DFT results

HSE06+D3(BJ)//r2SCAN+rVV10 predicts that a single Pd adatom on β-Si3N4(10-10) with 4.5 NH2 and 4.5 NH per nm² (without surface reaction) (remark: the same calculation in r2SCAN+rVV10 missed its lab check; may include a change of the surface itself) has an adatom adsorption energy vs. free atom, sign chosen so that positive means bound of 1.59 eV.

r2SCAN+rVV10 predicts that a lone Nb ad-atom on Pt(111) (without surface reaction) (remark: this method missed its lab check; the program warned about an electronic state) has an adatom adsorption energy vs. free atom, sign chosen so that positive means bound of 7.01 eV.

rev-vdW-DF2 gives a single Mo adatom on clean GaAs(110) (not restricted to non-reactive adsorption) (remark: the same calculation in r2SCAN+rVV10 missed its lab check; may include a change of the surface itself; an atom lies within the surface; it reacts with the surface, and a lower structure may well be missing) an adatom adsorption energy vs. free atom, sign chosen so that positive means bound of 4.14 eV.

DFT-PBEsol predicts that a single Zn adatom on Si(100)-(2×1), with one H on each dimer atom (unreacted with the surface) (remark: the same calculation in r2SCAN+rVV10 missed its lab check) has an adatom adsorption energy vs. free atom, sign chosen so that positive means bound of 0.37 eV.

r2SCAN+rVV10 gives a single zinc adatom supported on monolayer HfS2 in the 1T phase (without surface reaction) (remark: this method missed its lab check) an adatom adsorption energy vs. free atom, sign chosen so that positive means bound of 0.18 eV.